Calculations on tetragonal cadmium tin lead phosphide (Cd2SnPbP4) (I-4) with PBEsol+D3 yield an energy of mixing from CdSnP2 and CdPbP2 in the I-42d structure of 0.493 meV/atom.